monoclinic Rh3MnAs4 in Pm / MS-PBEl / calculated band gap: 0.00 eV
trigonal HgAsSb in P3m1 / mBEEF / calculated band gap: 0.00 eV